{"compound": "amorphous InGaZnO4 (cooled at 270 K/ps)", "system": "Ga atom (bonded to 4 O; 3.08 Å from the defect) at interstitial H (charge +1; as a hydroxyl; nearest metals Zn at 2.3 Å, In at 2.5 Å, Zn at 2.8 Å, In at 2.9 Å and Zn at 3.1 Å)", "method": "r2SCAN", "remark": "such values missed their lab check; a learned potential made the glass", "quadrupole coupling C_Q of ⁷¹Ga [MHz]": 13.8, "field-gradient asymmetry η": 0.23}
{"compound": "aqueous cleavage of the Al-F bond of AlF2(H2O)3-F by F⁻", "system": "plus 3 explicit H2O, etchant conc. 1 M, route beginning with attachment of the incoming group to the metal", "method": "r²SCAN-D4/SMD//B3LYP-D4", "remark": "this method missed its lab check", "Gibbs energy of the reactant complex relative to the separated reactants (25 °C) [kJ/mol]": -19.2, "Gibbs energy of the first transition state relative to the separated reactants (Al-F forms, 25 °C) [kJ/mol]": 9.3, "Gibbs energy of the intermediate relative to the separated reactants (with the bond whole and a new group other than water on the metal, 25 °C) [kJ/mol]": -33.2, "Gibbs energy of the second transition state relative to the separated reactants (Al-F breaks, 25 °C) [kJ/mol]": 8.5, "Gibbs energy of the product complex relative to the separated reactants (25 °C) [kJ/mol]": -17.7}